Calculated properties

- gaseous YBr2, name: yttrium dibromide: ωB97X-D3(BJ) Y-Br distance (center to ligand) 2.560 Å, Br-Y-Br angle 132 degrees